Calculated properties

compound, space group, case, functional, remark, result, observed
Sr2AlSi3, Imm2, -, r²SCAN, -, volume 23.4 Å³ per atom, -
orthorhombic perovskite BaCeO3, Pnma, -, HSE, -, theoretical least direct gap 4.13 eV, band gap = 3.2 eV (perovskite)
CaRhAs2, Pnma, -, r²SCAN+rVV10, -, plasma frequency along a 1.41 eV; plasma frequency along b 3.53 eV; plasma frequency along c 3.70 eV; highest plasma frequency of any direction 3.70 eV, -
eta-carbide-type W3Co3N, -, -, r²SCAN, -, volume 11.9 Å³ per atom, -
padmaite (BiPdSe), -, -, "HSE06, intrinsic part, bands filled at 300 K", -, spin Hall conductivity in HSE06 440 ħ/e S/cm; spin Hall conductivity in HSE06 with the spin along its own flow 10 ħ/e S/cm, -
Y4Zr3O12(01-2), P1, -, r²SCAN, -, surface energy 1.06 J/m², -
LuTiB4, P6/mmm, -, "Eliashberg theory (on r²SCAN's linear response, with PBEsol's spin-orbit correction)", -, "Sommerfeld coefficient γ in r2SCAN, with any correction for spin-orbit coupling 4.03 mJ/(mol K²); superconducting temperature by anisotropic Eliashberg theory in r2SCAN, with any correction for spin-orbit coupling 0.0 K; electron-phonon coupling λ in r2SCAN, with any correction for spin-orbit coupling 0.26; superconducting temperature by isotropic Eliashberg theory in r2SCAN, with any correction for spin-orbit coupling 0.0 K; product of λ and the phonons' mean square energy 845 meV²; logarithmic mean energy of the phonons that couple in r2SCAN, with any correction for spin-orbit coupling 44.2 meV", -
ScNiBC, P4/nmm, -, "r²SCAN, quasi-harmonic to first order", -, mean linear thermal expansion at 300 K by r2SCAN 7.4 10⁻⁶/K; mean linear thermal expansion from 300 to 1000 K by r2SCAN 8.9 10⁻⁶/K; mean Grüneisen parameter at 300 K by r2SCAN 1.40; thermal pressure coefficient at 300 K by r2SCAN 4.03 MPa/K, -
Ga4SnSb2Se, I-42m, -, HSE, -, theoretical least direct gap 0.58 eV, -
Zr5Ge2Sb2, Cmce, -, r²SCAN+rVV10, -, theoretical band gap 0.00 eV, -
Rb2CrO3, C2/c, -, HSE, -, free path beyond which half of the heat is carried at 300 K by the Boltzmann equation in HSE06 1.6 nm; share of the heat-carrying phonons' scattering that is by four-phonon collisions at 300 K by the Boltzmann equation in HSE06 22.2 %, -
Ca3Au, Pnma, -, r²SCAN, -, bulk modulus 27 GPa, -
Na3HfNbSi3O12, Cc, -, HSE, without LO-TO splitting, top optical phonon 1149 cm⁻¹, -
Mo4Ru(02-21), R-3m, -, r²SCAN, -, surface energy 2.99 J/m², -
Ga8O5(BO4)(BO3)3(010), Cm, -, r²SCAN, -, surface energy 1.30 J/m², -
Mg4ZnSe5, Cmc21, (110) surface, r²SCAN, -, surface energy 0.47 J/m², -